First-principles data

CsKSBr3I3 (R3m) was studied in SevenNet-l3i5+D3(BJ) (machine-learned potential), where its bulk elastic modulus equals 13 GPa.

A sheet of C (Fmmm) (1 layer) was studied in r2SCAN+rVV10, where its cleavage energy E_cl equals 0.36 J/m2.

Within GGA-PBEsol, a Sn_Fe center in ScBi2FeO6 (R3) (1 in 4) (remark: not the ground state; doubtful) is found to have an energy of substitution of -0.99 eV.

Within r²SCAN, TiIrO4 (Pmmm) is found to have a density of states N(E) averaged over approximately E_F ± 0.4 eV of 0.245 states/eV per atom.

The (100) surface of Ga2S2Se (Imm2) (3.7 Å film) was studied in PBEsol+D3(BJ) (remark: doubtful: it includes the strain energy of another functional's geometry), where its surface energy γ equals 0.52 J/m2.

Within LDA, a Fe_Mn center in InMnH3 (R3m) (25% Fe) is found to have a density of states N(E) averaged over approximately E_F ± 0.4 eV of 0.421 states/eV per atom, a DOS spin polarization near E_F of -23.02 %, a total spin magnetic moment of the cell of 2.17 μB and a largest local magnetic moment (spin contribution) of 0.748 μB.

A neutral Bi interstitial in CaZnBiF (P4/nmm) (32-atom cell, from the pure elements) was studied in LDA (remark: doubtful: it includes the strain energy of another functional's geometry), where its defect formation enthalpy ΔH_f equals 2.01 eV.

WMoS2Se2 (Cm) was studied in LDA (remark: doubtful), where its electron effective mass m* equals 0.55 m₀.

SnGeSi2O8 (Immm) was studied in GGA-PBE, where its reciprocal of the direction-averaged inverse hole effective mass equals 1.498 m₀ and its energy of mixing ΔE_mix (reference states: GeSiO4 and SnSiO4, both in space group Cmmm) equals 20.92 meV per atom.

TaNbN2(10-10) surface (P-3m1) (10.0 Å film) was studied in GGA-PBEsol, where its WF equals 4.30 eV.

In2Sc2Cd2O7N (R3m) (far pair) was studied in GGA-PBEsol, where its total spin magnetic moment of the cell equals 2 μB, its largest local magnetic moment (spin contribution) equals 0.555 μB and its E_int of the pair (< 0 for attraction) equals -0.364 eV.

Within SCAN, a Vac_O (q = 0) center in a sheet of LiOH (lithium hydroxide) (24-atom cell) (remark: doubtful) is found to have an IP of 5.21 eV.

Sb substituting for Se (site 3 of 3) in HfTiSSe3 (P3m1) (1 in 12) was studied in PBE+D3(BJ), where its density of states N(E) averaged over approximately E_F ± 0.4 eV equals 0.314 states/eV per atom.

Within HSE03, WMoSSe3 (P3m1) is found to have a computed largest energy gap near the Fermi level of 1.106 eV and a computed HOMO-LUMO gap of 1.106 eV.

Within HSE06, rock-salt PbTe (Fm-3m) is found to have a computed band gap E_g of 1.08 eV. Experiment gives it a band gap of 0.32 eV (rock salt, 300 K).

A nanosheet of Ga2SeS (P3m1) (1 layer) was studied in HSE06@PBE, where its computed band gap E_g equals 3.13 eV.